Calculated properties

Within DFT (PBEsol), GdPd₃ (111) (space group Pm3̄m, #221) (4.7 Å thick layer) is found to have an E_surf of 1.46 J/m².